At the DFT-r2SCAN level, AgMnIn4S8 [R3m, #160] shows a site-projected magnetic moment of Ag of -0.05 μB and a site-projected magnetic moment of Mn of 3.89 μB. At the r2SCAN+U level, Ca2ScUO6 [P21/c] shows a site-projected magnetic moment of U of 0.89 μB.